DFT results

We ran VASP (PBEsol with hybrid band edges) on GaAs co-doped with 10^19 cm⁻³ Be and 10^20.5 cm⁻³ Sb and grown at 1000 °C with an anion share of 0.58 and found that its decimal logarithm of the hole number density per cubic centimetre is 19.00, its common logarithm of the compensating charge per cubic centimetre is 16.92, its log₁₀ of the solubility C_sol in cm⁻³ is 20.56 and its supersaturation Δμ is -0.144 eV.
We ran PBE on rock salt NZr (#225) and found that its magnetic moment is 0.00 Bohr magnetons per atom.
We ran RPBE on the (210) GeNiYb surface (#62) and found that its DFT-RPBE adsorption energy E_ads of N is -0.39 eV.
We ran r2SCAN+U on Ba2NiO6Th (#225) and found that its theoretical E_gap is 1.59 eV.